hexagonal intermetallic SrAuZn [P-6m2]; r2SCAN; colour CIELAB (L*): 79; colour CIELAB (a*): -1; colour CIELAB (b*): -4; colour CIELAB (C*): 4
tetragonal praseodymium tetraboride (PrB<sub>4</sub>) [P4/mbm]; r2SCAN; colour CIELAB (L*): 64; colour CIELAB (a*): 6; colour CIELAB (b*): 1; colour CIELAB (C*): 7
MgTiTa [P4/nmm]; r2SCAN; colour CIELAB (L*): 79; colour CIELAB (a*): 9; colour CIELAB (b*): 2; colour CIELAB (C*): 10
orthorhombic intermetallic Ba<sub>6</sub>Mg<sub>5</sub>Zn [Cmmm]; r2SCAN; colour CIELAB (L*): 79; colour CIELAB (a*): -5; colour CIELAB (b*): 4; colour CIELAB (C*): 7
orthorhombic Mn<sub>5</sub>Si (manganese silicide) [Cmmm]; r2SCAN; colour CIELAB (L*): 77; colour CIELAB (a*): -1; colour CIELAB (b*): 3; colour CIELAB (C*): 3
Co3PtSe8 [C2/m]; r²SCAN+rVV10; colour CIELAB (L*): 75; colour CIELAB (a*): -1; colour CIELAB (b*): -3; colour CIELAB (C*): 3
tetragonal La<sub>2</sub>Ir<sub>5</sub>P<sub>2</sub> (lanthanum iridium phosphide) [P4/mmm]; r2SCAN; colour CIELAB (L*): 79; colour CIELAB (a*): 2; colour CIELAB (b*): 4; colour CIELAB (C*): 4
monoclinic intermetallic InGa<sub>4</sub>Al [C2/m]; r2SCAN; colour CIELAB (L*): 90; colour CIELAB (a*): 0.00; colour CIELAB (b*): 1; colour CIELAB (C*): 1
tetragonal Ag<sub>2</sub>MgInSe<sub>4</sub> (silver magnesium indium selenide) [I-4]; r²SCAN+rVV10; colour CIELAB (L*): 46; colour CIELAB (a*): 2; colour CIELAB (b*): -14; colour CIELAB (C*): 14
cubic intermetallic MgPdPtGa [F-43m]; r2SCAN; colour CIELAB (L*): 80; colour CIELAB (a*): 3; colour CIELAB (b*): 25; colour CIELAB (C*): 26
orthorhombic intermetallic Ti<sub>4</sub>Ir<sub>3</sub>Zn [Fmmm]; r2SCAN; colour CIELAB (L*): 78; colour CIELAB (a*): 2; colour CIELAB (b*): 5; colour CIELAB (C*): 6
tetragonal intermetallic Hf<sub>2</sub>TiZn [P4/mmm]; r2SCAN; colour CIELAB (L*): 75; colour CIELAB (a*): 1; colour CIELAB (b*): -1; colour CIELAB (C*): 2
MgRh2Ir [Imm2]; r2SCAN; colour CIELAB (L*): 86; colour CIELAB (a*): 0.00; colour CIELAB (b*): -1; colour CIELAB (C*): 1
tetragonal La<sub>2</sub>Rh<sub>3</sub>GaSi<sub>4</sub> (lanthanum rhodium gallium silicide) [P-4m2]; r2SCAN; colour CIELAB (L*): 74; colour CIELAB (a*): 4; colour CIELAB (b*): 3; colour CIELAB (C*): 5
hexagonal intermetallic TbCuAl [P-62m]; r2SCAN; colour CIELAB (L*): 78; colour CIELAB (a*): 0.00; colour CIELAB (b*): 0.00; colour CIELAB (C*): 0.00
trigonal TlFeOsO<sub>6</sub> (thallium iron osmium oxide) [P312]; r²SCAN+U; colour CIELAB (L*): 61; colour CIELAB (a*): 2; colour CIELAB (b*): 3; colour CIELAB (C*): 3